Simulation summary

At the r²SCAN level, K$_2$SO$_3$ (space group P$\bar{3}$m1) shows an average phonon frequency of the K atoms of 124 cm-1, an average phonon frequency of the S atoms of 503 cm-1 and an average phonon frequency of the O atoms of 405 cm-1.

According to r²SCAN+rVV10, K$_3$CuS$_2$ (space group R$\bar{3}$c) has an average phonon frequency of the K atoms of 113 cm-1, an average phonon frequency of the Cu atoms of 145 cm-1 and an average phonon frequency of the S atoms of 198 cm-1.

According to r²SCAN+rVV10, Cd$_3$Te$_2$Se (space group Cc) has an average phonon frequency of the Cd atoms of 96 cm-1, an average phonon frequency of the Te atoms of 109 cm-1 and an average phonon frequency of the Se atoms of 145 cm-1.

According to r²SCAN+rVV10, Bi$_2$MnTe$_4$ (space group R$\bar{3}$m) has an average phonon frequency of the Bi atoms of 70 cm-1, an average phonon frequency of the Mn atoms of 118 cm-1 and an average phonon frequency of the Te atoms of 91 cm-1.

At the r²SCAN level, KGd(CO$_3$)$_2$ (space group C2/c) shows an average phonon frequency of the K atoms of 122 cm-1, an average phonon frequency of the Gd atoms of 135 cm-1, an average phonon frequency of the C atoms of 1009 cm-1 and an average phonon frequency of the O atoms of 490 cm-1.

At the r²SCAN+U level, Rb$_2$FeF$_5$ (space group Pnma) shows an average phonon frequency of the Rb atoms of 85 cm-1, an average phonon frequency of the Fe atoms of 278 cm-1 and an average phonon frequency of the F atoms of 259 cm-1.

At the r²SCAN+rVV10 level, In2TeS2 (space group I41md) shows an average phonon frequency of the In atoms of 122 cm-1, an average phonon frequency of the Te atoms of 87 cm-1 and an average phonon frequency of the S atoms of 251 cm-1.

According to r²SCAN, KAl3(SO4)2(OH)6 (space group R-3m) has an average phonon frequency of the K atoms of 148 cm-1, an average phonon frequency of the Al atoms of 420 cm-1, an average phonon frequency of the H atoms of 1721 cm-1, an average phonon frequency of the S atoms of 702 cm-1 and an average phonon frequency of the O atoms of 519 cm-1.

At the r²SCAN level, Al$_2$Se$_3$ (space group Cc) shows an average phonon frequency of the Al atoms of 308 cm-1 and an average phonon frequency of the Se atoms of 145 cm-1.

According to r²SCAN, cotunnite-type SrH2 (space group Pnma) has an average phonon frequency of the Sr atoms of 119 cm-1 and an average phonon frequency of the H atoms of 802 cm-1.

According to r²SCAN, Ti$_3$Si$_2$ (space group P4/mbm) has an average phonon frequency of the Ti atoms of 240 cm-1 and an average phonon frequency of the Si atoms of 332 cm-1.

At the r²SCAN level, HfSiS (space group P4/nmm) shows an average phonon frequency of the Hf atoms of 134 cm-1, an average phonon frequency of the Si atoms of 320 cm-1 and an average phonon frequency of the S atoms of 284 cm-1.

According to r²SCAN+U, Ni$_4$TiGeO$_8$ (space group F$\bar{4}$3m) has an average phonon frequency of the Ni atoms of 232 cm-1, an average phonon frequency of the Ti atoms of 367 cm-1, an average phonon frequency of the Ge atoms of 290 cm-1 and an average phonon frequency of the O atoms of 461 cm-1.

According to r²SCAN, K$_2$Al$_2$Sb$_2$O$_7$ (space group P$\bar{3}$m1) has an average phonon frequency of the K atoms of 117 cm-1, an average phonon frequency of the Al atoms of 484 cm-1, an average phonon frequency of the Sb atoms of 168 cm-1 and an average phonon frequency of the O atoms of 442 cm-1.

According to r²SCAN+U, Zn$_2$FeCr$_3$O$_8$ (space group R$\bar{3}$m) has an average phonon frequency of the Zn atoms of 189 cm-1, an average phonon frequency of the Fe atoms of 252 cm-1, an average phonon frequency of the Cr atoms of 321 cm-1 and an average phonon frequency of the O atoms of 482 cm-1.

At the r²SCAN+U level, Ba$_7$Fe(BO$_3$)$_6$ (space group R$\bar{3}$) shows a mean vibrational frequency of 426 cm-1, a Debye temperature from the first moment of the phonon density of states of 817 K, a maximum phonon gap of 222 cm-1, a zero-point energy of 79.2 meV/atom and a c$_v$ at 298 K of 0.414 J/g·K.

According to r²SCAN, ordered Ga$_{0.875}$Al$_{0.125}$P (space group F$\bar{4}$3m) has an average phonon frequency of the Ga atoms of 180 cm-1, an average phonon frequency of the Al atoms of 319 cm-1 and an average phonon frequency of the P atoms of 319 cm-1.

At the r²SCAN+rVV10 level, TlLuTe2 (space group R-3m) shows an average phonon frequency of the Tl atoms of 43 cm-1, an average phonon frequency of the Lu atoms of 90 cm-1 and an average phonon frequency of the Te atoms of 98 cm-1.

According to r²SCAN, CaMoN$_3$ (space group C2/m) has an average phonon frequency of the Ca atoms of 200 cm-1, an average phonon frequency of the Mo atoms of 251 cm-1 and an average phonon frequency of the N atoms of 509 cm-1.

According to r²SCAN+rVV10, CaIn2Se4 (space group Cccm) has an average phonon frequency of the Ca atoms of 125 cm-1, an average phonon frequency of the In atoms of 124 cm-1 and an average phonon frequency of the Se atoms of 136 cm-1.

According to r²SCAN, Ga2SnO4 (space group Ama2) has an average phonon frequency of the Ga atoms of 249 cm-1, an average phonon frequency of the Sn atoms of 122 cm-1 and an average phonon frequency of the O atoms of 445 cm-1.

According to r²SCAN, AuSiAs (space group C2) has an average phonon frequency of the Au atoms of 106 cm-1, an average phonon frequency of the Si atoms of 333 cm-1 and an average phonon frequency of the As atoms of 194 cm-1.

According to r²SCAN, pyrite-type PbO$_2$ has a mean vibrational frequency of 295 cm-1, a Debye temperature from the first moment of the phonon density of states of 565 K, a maximum phonon gap of 74 cm-1, a zero-point energy of 54.8 meV/atom and a c$_v$ at 298 K of 0.256 J/g·K.

At the r²SCAN level, Ba$_4$ZrN$_4$ (space group P$\bar{1}$) shows an average phonon frequency of the Ba atoms of 91 cm-1, an average phonon frequency of the Zr atoms of 225 cm-1 and an average phonon frequency of the N atoms of 333 cm-1.

According to r²SCAN+rVV10, vacancy-ordered double perovskite Rb2ZrCl6 (space group Fm-3m) has an average phonon frequency of the Rb atoms of 59 cm-1, an average phonon frequency of the Zr atoms of 180 cm-1 and an average phonon frequency of the Cl atoms of 160 cm-1.

According to r²SCAN, rock-salt SrO has an average phonon frequency of the Sr atoms of 145 cm-1 and an average phonon frequency of the O atoms of 300 cm-1.

According to r²SCAN, CaCrTeO$_6$ (space group P$\bar{3}$1c) has an average phonon frequency of the Ca atoms of 196 cm-1, an average phonon frequency of the Cr atoms of 342 cm-1, an average phonon frequency of the Te atoms of 246 cm-1 and an average phonon frequency of the O atoms of 466 cm-1.

According to r²SCAN+rVV10, Ag$_2$CdP$_2$S$_6$ (space group C2/c) has an average phonon frequency of the Ag atoms of 76 cm-1, an average phonon frequency of the Cd atoms of 89 cm-1, an average phonon frequency of the P atoms of 397 cm-1 and an average phonon frequency of the S atoms of 254 cm-1.

According to r²SCAN, ZrNiGe (space group Pnma) has a mean vibrational frequency of 184 cm-1, a Debye temperature from the first moment of the phonon density of states of 353 K, a maximum phonon gap of 0 cm-1, a zero-point energy of 34.2 meV/atom and a c$_v$ at 298 K of 0.313 J/g·K.

At the r²SCAN+rVV10 level, ordered BaSe$_{0.25}$S$_{0.75}$ (space group P2/m) shows an average phonon frequency of the Ba atoms of 91 cm-1, an average phonon frequency of the Se atoms of 117 cm-1 and an average phonon frequency of the S atoms of 177 cm-1.

According to r²SCAN, LaNiIO$_6$ (space group P312) has an average phonon frequency of the La atoms of 120 cm-1, an average phonon frequency of the Ni atoms of 232 cm-1, an average phonon frequency of the I atoms of 277 cm-1 and an average phonon frequency of the O atoms of 440 cm-1.

According to r²SCAN+rVV10, K$_2$CuNbS$_4$ (space group Fddd) has an average phonon frequency of the K atoms of 95 cm-1, an average phonon frequency of the Cu atoms of 134 cm-1, an average phonon frequency of the Nb atoms of 229 cm-1 and an average phonon frequency of the S atoms of 232 cm-1.